Computed values

Crystal	Symmetry	Case	Theory	Remark	Result
amorphous organosilicate dielectric (SiCOH) containing one -CH3 group per silicon atom (simulated as Si22C22O33H66)	-	one Kr atom, guest in the most stable position of one cell, its centre 2.41 Å from the nearest atom of the empty glass, nearest guest–host pair Kr–H at 2.82 Å	r2SCAN+rVV10	not checked against measurements; the glass is a bond-switching model	gas insertion energy E_ins (w.r.t. the free gas, negative for binding) -0.18 eV; zero-point energy (ZPE) contribution to the energy of solution 0.01 eV
hydroxylated (101) face of α-cristobalite SiO2 with 4.9 OH nm⁻² present as single silanols	-	band of the Si-O stretch of OH bonded to Hf and Si (mixed with the bend of OH bonded to Si; motion of the slab's own bonds; one mode per cell) at the reacting site after the step O-HfCl3* + Me2NNH2 → O-HfCl2(NHNMe2)* + HCl (earlier: HfCl4 binds at O-H and loses Cl as HCl), supercell cross-section 1.6 nm²	rev-vdW-DF2	such values missed their lab check in r2SCAN+rVV10; the product may have lower forms	band position (harmonic approximation) 826 cm-1
fluorinated β-Ga2O3(010), θ(F) = 11.6 nm⁻²	-	ligand transfer F* + SiCl(CH3)3 → Cl* + SiF(CH3)3, which hands Cl to a top Ga atom (originally bonded to 3 F and 2 O), 1.37 nm^2 surface supercell	r2SCAN+rVV10	not checked against measurements; the surface is metastable, as it has a lower form	energy of the most stable bound state found, relative to the separated reactants -1.94 eV; energy of the separated products relative to the most strongly bound state found 1.16 eV
α-Al2O3	R-3c	Mo on Al's site, charge -1, spin 1, about C3 symmetry, nucleus: O with 3 Al at 1.80 to 1.93 Å and 1 Mo at 2.10 Å, 2.1 Å from the atom with the most spin, mean of 3 alike	HSE06 hybrid DFT	-	¹⁷O isotropic hyperfine coupling constant 0.09 MHz; A_dip(¹⁷O) (A∥ = A_iso + 2A_dip) 1.69 MHz; C_Q(¹⁷O) 2.46 MHz; η_EFG 0.47; net unpaired spin inside the atomic Voronoi polyhedron 0.065 electrons; p-orbital spin population in the atom's PAW sphere 0.015 electrons
single Mn atom adsorbed on the Ag(111) surface at a biaxial tensile strain of 1.5%	-	-	RPBE	the same calculation in r2SCAN+rVV10 missed its lab check on metal adatoms	adatom adsorption energy, E_ads = E(slab+atom) − E(slab) − E(atom) -1.436 eV
hydroxylated m-HfO2(001) (7.6 μ-OH per nm²)	-	band of the antisymmetric Hf-O stretch of O bonded to three Hf (mixed with the bend of OH bonded to two Hf; the highest in wavenumber of 3 such; one mode per cell) at the reacting site after the step O-H* + O-HfCl3* → (O)2HfCl2* + HCl (earlier: HfCl4 binds at O-H and loses Cl as HCl; one surface proton had also moved), supercell cross-section 1.1 nm²	rev-vdW-DF2	the product may have lower forms	mean length of the bonds involved in the stretch 1.994 Å
bare Si(100), with buckled dimers (p(2×2))	-	Si atom (in C4H12NSi; bonded to 2 H and N, and to Si of the surface) of reacted SiH2(NEt2)2 (split into C4H12NSi (on Si) and C4H10N (on Si)), coverage 0.42 per nm²	r2SCAN ΔSCF on r2SCAN+rVV10 geometries	its lab check passed, but had no case like this; other products may be lower	Si 2p3/2 core-level binding energy (CLBE, from the surface's pre-adsorption vacuum level, aligned to one measured peak) 106.16 eV; silicon 2p3/2 core-electron binding energy shift (ΔCEBE) from the same level in the substrate 1.91 eV; ΔBE_initial(Si 2p3/2) vs. substrate peak 1.02 eV; final-state relaxation term in BE(Si 2p3/2) − BE(substrate Si 2p3/2) 0.89 eV
clean NiSi(010) surface (indexed in Pnma with b as the shortest axis)	-	O atom (bonded to C and Ti, and to Si of the surface; one of 3 alike) of intact adsorbed Ti(OMe)4, θ = 0.89 nm⁻²	RPBE ΔSCF on r2SCAN+rVV10 geometries	its lab check passed, but had no case like this; the thin slab distorts; the surface is metastable, as it has a lower form; partly dissociated, with a bond stretched by over 18%	binding energy of the O 1s photoemission line (zero at the Fermi level, calibrated using one measured line) 532.70 eV
amorphous Si3N4 substrate covered with NH2 at 4.3 per nm² and NH at 4.3 per nm²	-	etch step (*N)2(*NH)Si(NH2) + HF(g) + H2O(g) → (*N)2SiF(NH2)···*NH2 + H2O(g) (HF adding across the Si-N back bond (to *NH), with H2O as the proton's relay), at the Si coordinated before reaction to four N (1.71, 1.71, 1.81, 1.85 Å), 1.16 nm² cell	RPBE//r2SCAN+rVV10	not checked against measurements; one patch of a glass that a learned potential made; one site of one small amorphous model; the surface is metastable, as it has a lower form	coadsorption energy E_coads of both reactant molecules (negative = bound) -1.02 eV
a single Hf adatom at an A step (with a square microfacet) of Al(111)	-	-	r2SCAN+rVV10	this method missed its lab check on barriers; the adatom is metastable, as it's lower once it enters or rearranges the surface; it may sink or react before it hops	hopping activation energy on the upper side of the step, on the terrace 0.113 eV; diffusion barrier for hopping along the lower step edge 0.325 eV
Ga-site-doped GaP (F-43m) with 7.7×10²⁰ C atoms per cm³ (3.12% of that sublattice)	-	neutral dopants in a periodic supercell, undoped r2SCAN lattice parameters, without SOC	TASK on r2SCAN geometries	not checked against measurements	CBM-referenced L-valley energy of the dopant-free host 0.232 eV; Γ-valley energy relative to the conduction band minimum in the undoped host 0.797 eV
H interstitial near the HfO2–Ge(001) interface	-	0.1 Å into the Ge from interface 2, the lower (001) face of Ge against HfO2, bonded to 1 O at charge +1, bonded to 1 O at charge -1	TASK	one site in one model; shallow levels aren't counted; includes a wider rearrangement of the stack; its depth differs with its charge	q for all E_F within the Ge band gap 1 e